Computed values

crystal; symmetry; system; theory; remark; net magnetic moment of the simulation cell (spin only) [μB]; highest spin moment of any atom [μB]
delafossite YCuO2; R-3m; Ta substituting for Y, 1 in 7; TM; doubtful: the moment doesn't fit the electron count, so bands are partly filled on this k-mesh; 0.968; 0.599
spinel CdRh2O4; -; Rh_Cd^×, supercell of 28 atoms; PBEsol; -; 3; 1.703